Computed values

With MS1, we obtain for a substitutional Y impurity at the Ba site (Y_{Ba}) (8-fold site) in Ni5Ba6O15 in No. 155 (1/6 substitution) a total magnetic moment per cell of 3 μ_B and a highest spin moment of any atom of 0.865 μ_B.